Task: estimate the r2SCAN with spin–orbit coupling result for HfNiPb in F-43m.
Answer: valence split off energy 0.031 eV, valence spin splitting 37 meV, conduction spin splitting 14 meV and conduction spin splitting coefficient α 0.34 eV Å